First-principles data

gaseous BBr3(CO) (name: tribromo(carbonyl)boron) was studied in binary-encounter-Bethe (BEB) theory on G0W0 levels//ωB97X-D3(BJ) (remark: not checked against measurements), where its total electron-impact ionization cross section at 12 eV equals 0.988 Å², its total electron-impact ionization cross section at 15 eV equals 3.65 Å², its total electron-impact ionization cross section at 20 eV equals 7.77 Å², its total electron-impact ionization cross section at 30 eV equals 13.1 Å², its total electron-impact ionization cross section at 50 eV equals 16.9 Å² and its total electron-impact ionization cross section at 70 eV equals 17.4 Å².